Calculated properties

| compound | system | method | remark | absolute IR intensity A per cell (E-field perpendicular to the surface) [km/mol] |
|---|---|---|---|---|
| H–Si(100)(2×1) with one Si–H bond per dimer atom | band of the umbrella of CH3 bonded to N (one mode per cell) at the reacting site after the step Si-H* + Hf(NEtMe)4 → Si-NEtMe* + HfH(NEtMe)3, 1.2 nm² cell | rev-vdW-DF2 | not checked against measurements; the product may have lower forms | 0.6 |
| amorphous SiO2 with 4.1 OH per nm² | band of the rock of CH3 bonded to Si (the highest in wavenumber of 3 such; 3 modes per cell) at the reacting site after the step O-H* + SiMe3Cl → O-SiMe3* + HCl, 1.5 nm² cell | r²SCAN+rVV10 | not checked against measurements; one small patch, and a learned potential made the glass; the product may have lower forms | 63 |